| crystal | case | functional | remark | harmonic wavenumber [cm-1] |
|---|---|---|---|---|
| α-cristobalite SiO2(101) slab bearing 4.9 single silanols (≡Si-OH) per square nanometer of surface | band of the O-H stretch of OH bonded to Hf and Si (one mode per cell) at the reacting site after the step O-HfCl3* + O → O-HfOCl2* + Cl (earlier: HfCl4 binds at O-H and loses Cl as HCl), 1.6 nm² cell | DFT-PBEsol | such values missed their lab check in r2SCAN+rVV10; the product may have lower forms | 3560 |